Computed values

## Ga2TeSe, sheet
r²SCAN results
theoretical smallest direct gap: 1.710 eV

## O1-NiO2, +3.38% shear, axes [11-20] and [1-100]
r2SCAN+rVV10 results
remark: doubtful
hole mass (harmonic mean over directions): 2.705 m_e

## LiGeBiSe3 [P3m1], P3m1 order with 50% unlike pairs
MS1 results
remark: doubtful: it includes the strain energy of another functional's geometry
energy relative to the P3m1 order with 33% unlike pairs: -2.859 meV/atom

## VCrPt6 [P-6m2]
GGA-PBEsol results
elastic constant C44: 64.03 GPa
Poisson's ratio (Hill average): 0.354
longitudinal speed of sound in a polycrystal: 4.567 km/s
transverse speed of sound in a polycrystal: 2.170 km/s
elastic Debye temperature: 298.6 K